Calculated properties

Compound  Space group  Functional  Remark  Result
Li2TiO3  Imm2  PET-MAD-S 1.6 (machine-learned potential)  -  shear modulus (Hill average) 80.43 GPa; Young's modulus (Hill average) 195.2 GPa; Poisson's ratio (Hill average) 0.213; longitudinal speed of sound in a polycrystal 7.897 km/s; transverse speed of sound in a polycrystal 4.766 km/s; elastic Debye temperature 766.4 K
In2Al2SSe3  Cm  PET-OMat-S+D3(BJ) (machine-learned potential)  -  shear modulus (Hill average) 15.32 GPa; Young's modulus (Hill average) 38.71 GPa; highest zone-centre vibration of the computed cell 377.0 cm⁻¹; Poisson's ratio (Hill average) 0.264
Al2SnS  I-42d, No. 122  LDA  -  shear modulus (Hill average) 28.55 GPa; Young's modulus (Hill average) 73.63 GPa; elastic constant C11 80.13 GPa; elastic constant C12 49.92 GPa; elastic constant C13 44.15 GPa
InGa3Al2P6  Pmm2, No. 25  PET-OMAD-S+D3(BJ) (machine-learned potential)  -  shear modulus (Hill average) 40.01 GPa; Young's modulus (Hill average) 103.3 GPa; Poisson's ratio (Hill average) 0.291; Vickers hardness (empirical estimate) 6.041 GPa; longitudinal speed of sound in a polycrystal 5.969 km/s; transverse speed of sound in a polycrystal 3.241 km/s
Na2CdSnSeS3  P1, No. 1  MACE-MPA-0 (machine-learned potential)  -  shear modulus (Hill average) 8.46 GPa; Young's modulus (Hill average) 23.06 GPa; highest zone-centre vibration of the computed cell 317.7 cm⁻¹; energy of mixing from Na2CdSnS4 and Na2CdSnSe4 in the I-4 structure -0.232 meV/atom; Poisson's ratio (Hill average) 0.362; longitudinal speed of sound in a polycrystal 3.455 km/s
ordered Ga0.4Al0.6N  Imm2, No. 44  PET-OMat-S (machine-learned potential)  -  shear modulus (Hill average) 117.1 GPa; Young's modulus (Hill average) 289.3 GPa; Poisson's ratio (Hill average) 0.236; Vickers hardness (empirical estimate) 17.68 GPa; longitudinal speed of sound in a polycrystal 8.819 km/s; transverse speed of sound in a polycrystal 5.187 km/s
ZrGaSi2  I4/mmm, No. 139  PET-OMAD-S (machine-learned potential)  -  shear modulus (Hill average) 60.72 GPa; Young's modulus (Hill average) 156.6 GPa; elastic constant C11 191.9 GPa; elastic constant C12 115.9 GPa; elastic constant C13 70.35 GPa; elastic constant C33 218.3 GPa
Al7As3Sb4  R3m  PET-MAD-S 1.6+D3(BJ) (machine-learned potential)  -  shear modulus (Hill average) 32.86 GPa; Young's modulus (Hill average) 83.07 GPa; elastic constant C11 106.4 GPa; elastic constant C12 37.35 GPa; elastic constant C13 29.90 GPa; elastic constant C33 121.6 GPa
WMo2S4Te2  Cm, No. 8  rVV10  -  shear modulus (Hill average) 29.37 GPa; Young's modulus (Hill average) 73.77 GPa; Poisson's ratio (Hill average) 0.256; hole mass (harmonic mean over directions) 1.002 m_e
Al7PAs5Sb  R3m, No. 160  PET-OMat-S (machine-learned potential)  -  shear modulus (Hill average) 37.39 GPa; Young's modulus (Hill average) 94.07 GPa; elastic constant C11 119.3 GPa; elastic constant C12 39.10 GPa; elastic constant C13 33.32 GPa; elastic constant C33 133.3 GPa
BaMgNa2V2O8  P-3  PET-OMAD-S (machine-learned potential)  -  shear modulus (Hill average) 33.64 GPa; Young's modulus (Hill average) 87.29 GPa; elastic constant C11 121.3 GPa; elastic constant C12 58.51 GPa; elastic constant C13 40.00 GPa; elastic constant C33 127.7 GPa
chalcopyrite BeSiAs2  -  r²SCAN  -  shear modulus (Hill average) 63.73 GPa; Young's modulus (Hill average) 152.7 GPa; elastic constant C11 146.8 GPa; elastic constant C12 52.06 GPa; elastic constant C13 52.66 GPa
Y2PtGe  Amm2, No. 38  PET-OMat-S (machine-learned potential)  -  shear modulus (Hill average) 40.84 GPa; Young's modulus (Hill average) 106.6 GPa; Poisson's ratio (Hill average) 0.305; longitudinal speed of sound in a polycrystal 4.234 km/s; transverse speed of sound in a polycrystal 2.243 km/s; elastic Debye temperature 263.3 K
FeNiPt8  P2/m, No. 10  EAM (force field)  -  shear modulus (Hill average) 65.28 GPa; Young's modulus (Hill average) 180.2 GPa; highest zone-centre vibration of the computed cell 239.6 cm⁻¹; energy of mixing from FePt4 and NiPt4 in the R-3m structure -2.455 meV/atom; Poisson's ratio (Hill average) 0.380; longitudinal speed of sound in a polycrystal 4.151 km/s
KIrTe2  P63/mmc, No. 194  MACE-MPA-0+D3(BJ) (machine-learned potential)  -  shear modulus (Hill average) 26.15 GPa; Young's modulus (Hill average) 67.07 GPa; elastic constant C11 104.1 GPa; elastic constant C12 45.31 GPa; elastic constant C13 29.69 GPa; elastic constant C33 64.28 GPa
TiPtAl2  P4/mmm  EAM (force field)  doubtful: it relaxed to a cell whose proportions differ from the given one's by over 8%  shear modulus (Hill average) 35.18 GPa; Young's modulus (Hill average) 96.51 GPa; elastic constant C11 183.6 GPa; elastic constant C12 139.0 GPa; elastic constant C13 107.1 GPa; elastic constant C33 120.9 GPa